DFT results

Q: What does PBEsol give for iridium cluster (n = 3) on a monolayer WSe2 support (most stable cluster geometry obtained, surface reaction not included) (remark: the same calculation in r2SCAN+rVV10 missed its lab check; rests on an intact structure that is metastable against reacting with the surface)?
A: The energy to detach one atom as an isolated adatom is 2.41 eV.

Q: What does rev-vdW-DF2 give for the reaction Al(iPr-amd)(CH3)2* → Al(iPr-amd)(CH3)* + CH3* on Cu(111) (iPr-amd: N,N'-diisopropylacetamidinate) (remark: this method missed its lab check)?
A: The activation barrier from the adsorbed reactant is 0.71 eV and the energy of the transition state relative to the gas-phase reactant is -0.23 eV.

Q: What does RPBE//r2SCAN+rVV10 give for the reaction Ge2H6(g) → GeH3* + GeH3* (dissociative adsorption) at two neighbouring rebonded atoms at a step's foot (bare Si and bare Si) on otherwise H-covered Si(001)-2×1 with rebonded SB steps (4.73 nm² cell) (remark: not checked against measurements)?
A: The adsorption energy before reaction (negative if bound) is 0.07 eV and the reaction energy (from the separated reactants to the product, at the best site found) is -2.09 eV.

Q: What does r2SCAN+rVV10//rev-vdW-DF2 give for the reaction Rh(acac)3* → Rh(acac)2* + acac* on Rh(111) precovered with 2.5 CH3 per nm² (1.57 nm² cell, acac: acetylacetonate) (remark: the same calculation in rev-vdW-DF2 missed its lab check on clean surfaces' barriers; the layer rearranges into a higher form than its reference, and a lower one may exist; the search may have missed a lower arrangement of the layer; any barrier to entering the layer is left out; DFT didn't follow the whole path; the saddle is mainly another motion than the bond's breaking; the slab's lower magnetic state isn't used)?
A: The energy of the transition state relative to the gas-phase reactant is -1.68 eV.

Task: estimate the r2SCAN+rVV10//rev-vdW-DF2 result for CH2OH* dissociation to HCHO* + H* on the RhAl(110) surface exposing both Al and Rh (remark: not checked against measurements).
Answer: reaction energy (each species adsorbed separately) -0.43 eV

Q: What does PBEsol give for tetragonal ditantalum silicide (space group I4/mcm) (remark: not checked against measurements)?
A: The product ρλ of resistivity and mean free path (constant mean free path, along a) is 18.9 ×10⁻¹⁶ Ω m², the product ρλ of resistivity and mean free path (constant mean free path, along c) is 14.5 ×10⁻¹⁶ Ω m² and the product ρλ of resistivity and mean free path (constant mean free path, averaged over directions) is 17.2 ×10⁻¹⁶ Ω m².

Q: What does ωB97M-V//ωB97X-D3(BJ) give for gaseous ZrOCl2 (name: dichlorooxozirconium) (remark: not checked against measurements)?
A: The vertical ionization energy is 11.41 eV, the adiabatic ionization energy is 10.61 eV, the vertical electron affinity is 1.83 eV, the adiabatic electron affinity is 2.01 eV and the anion vertical detachment energy is 2.14 eV.

Q: What does r2SCAN ΔSCF on HSE06 geometries give for an In atom (bonded to 5 O at 1.99 to 2.34 Å; 2.9 Å from the defect's centre; 0.5 Å into the amorphous SiO2 from the interface) at an O vacancy with added Cl (charge +1; 0.6 Å into the amorphous InGaZnO4 from the interface) in a stack of bilayer of a-SiO2 on top of a-InGaZnO4 (remark: atoms' shifts narrowly missed their lab check; one small model of the interface; includes a wider rearrangement of the stack)?
A: The core-level In 3d binding-energy shift (relative to the same atom without the defect) is 0.44 eV.

Task: estimate the r2SCAN result for an O atom (bonded to 1 In and 2 Ga at 1.86 to 2.20 Å) in amorphous indium gallium oxide with an atomic In:Ga ratio of 1:1 (pristine, quenched model 4) (remark: such values missed their lab check; a learned potential made the glass).
Answer: quadrupole coupling C_Q of ¹⁷O 5.78 MHz and field-gradient asymmetry η 0.49

Task: estimate the PBE0-D3(BJ)//ωB97X-D3(BJ) result for gaseous Ta(NEtMe)2 (name: bis(ethylmethylamido)tantalum).
Answer: electronic energy of the quartet relative to the doublet 0.10 eV

Q: What does r2SCAN give for a Ga atom (bonded to 4 O; 3.67 Å from the defect) at interstitial H (charge +1; as a hydroxyl; nearest metals Ga at 2.4 Å, Ga at 2.5 Å, Ga at 2.7 Å, Ga at 3.1 Å and Ga at 3.3 Å) in amorphous Ga2O3 (a-Ga2O3) (remark: not checked against measurements; a learned potential made the glass; includes a lasting rearrangement of the glass; without the cell's charged background, about 0.2 eV higher per unit of positive charge; with the core hole its sign may differ)?
A: The initial-state Ga 1s binding-energy shift (relative to its element's mean in the defect-free film) is -0.10 eV and the initial-state Ga 1s binding-energy shift (relative to the same atom without the defect) is -0.34 eV.

Task: estimate the transition-state theory on optB88-vdW//r2SCAN+rVV10 result for NH3 adsorbed on a full inhibitor layer of (dimethylamino)trimethylsilane (bound by SiMe3(NMe2) → SiC5H14N* + ½ H2; 1.9 per nm²) on bare Ru(0001) surface (A = 1.57 nm², P = 10 Pa) (remark: r2SCAN+rVV10 missed its lab check on layers' densities and losses).
Answer: log10 of the equilibrium fractional coverage by the intact molecule, ignoring reactions (250 °C) -5.9

Q: What does rev-vdW-DF2 give for an interstitial O atom beneath the NiSi2(111) surface with Si termination (2.0 O atoms/nm², lowest-energy site within 2.58 Å below the surface) (remark: this method missed its lab check on pure metals)?
A: The absorption energy (O taken from gaseous H2O minus H2, negative if exothermic) is 0.76 eV and the energy relative to O on the surface is 0.76 eV.

Q: What does r2SCAN give for an In atom (bonded to 6 O; 3.07 Å from the defect) at an O vacancy (charge +2; the missing O was bonded to 4 In; nearest metals In at 2.4 Å, In at 2.5 Å, In at 2.6 Å, In at 3.1 Å and In at 3.2 Å) in amorphous indium gallium oxide with an atomic In:Ga ratio of 3:1 (remark: such values missed their lab check, which had only other elements; a learned potential made the glass; includes a lasting rearrangement of the glass)?
A: The quadrupole coupling C_Q of ¹¹⁵In is 322 MHz and the field-gradient asymmetry η is 0.49.

Task: estimate the r2SCAN+rVV10 result for one magnesium atom on an unsupported, defect-free monolayer of 1T-SnS2 (remark: this method missed its lab check; may not be converged).
Answer: energy relative to the free atom (at the transition state for passing through) 1.09 eV and energy relative to bulk Mg (at the transition state for passing through) 2.90 eV

Task: estimate the r2SCAN+rVV10 result for Bi_4 on clean AlN(10-10) (lowest-energy flat-lying configuration).
Answer: shortest Bi-Bi distance within the cluster 3.05 Å, shortest distance to a surface N atom 2.28 Å, net Bader charge on the cluster -0.34 e, net Hirshfeld spin moment on the cluster 0.0 μB and adhesion energy against the free cluster frozen in this shape (positive if bound) 6.64 eV